* Ir [Fm-3m], decohesion at a (111) layer of osmium atoms substituting for iridium, Os coverage 3.91 atoms nm⁻² or 1 per 4 primitive 1×1 cells, no net cell charge, cleavage through a 2.22 Å interlayer gap: PBEsol on rescaled r2SCAN geometries (remark: the same calculation in r2SCAN missed its lab check) change in the relaxed work of separation per Os atom (its segregation energy from the crystal to the new surface, negative if it embrittles) 0.28 eV, relative change in the relaxed work of separation (from the pure crystal's) 3.4 %